- LiBa2Si3 in Fddd: HSE06 calculated lowest direct bandgap 0.36 eV, calculated band gap with SOC 0.34 eV, calculated minimum direct band gap with spin-orbit coupling 0.36 eV
- Cs2Li2PuO4 in C2/m: HSE06 calculated lowest direct bandgap 3.55 eV
- tetragonal CuLi₂SbS₄ in I-42m: r2SCAN calculated lowest direct bandgap 1.11 eV, calculated band gap with SOC 1.04 eV
- monoclinic RbOH·3H₂O in P2₁/c: HSE06 calculated lowest direct bandgap 6.43 eV, calculated band gap with SOC 6.43 eV